Simulation summary

Calculations on FeHf3Mn2 (space group P4/mmm) with GGA-PBEsol yield a DOS within ~0.2 eV of E_F of 0.862 states/eV per atom, a spin polarization near the Fermi level of -52.79 %, a Voigt–Reuss–Hill shear modulus of 76.56 GPa, a Young's modulus E in the Hill approximation of 200.3 GPa, a stiffness matrix element C11 of 314.7 GPa and a stiffness matrix element C12 of 108.5 GPa.
With GAM, we obtain for a (010) slab of Al5Co2Rh2Ru (space group Cm) (6.2 Å slab) a DOS within ~0.2 eV of E_F of 0.676 states/eV per atom.